Simulation summary

luzonite Ga0.75Al0.25As [P-43m], Zn_{i} center, atomically ordered alloy; HSE06; distance from the Zn atom to its nearest neighbour, As (charge +2) 2.49 Å
an O vacancy near the interface of SiO2 on the polar faces of 4H-SiC, 3.1 Å into the amorphous SiO2 from interface 1, the Si face, (0001), of 4H-SiC against SiO2, total charge 0, reaction: Si-Si + a free H atom → Si• + H-Si, or a bridge of H; HISS (remark: one path at one site in one model; the reactants have a lower arrangement; not checked against measurements); energy of the initial state relative to the neutral site alone and a free H atom 0.35 eV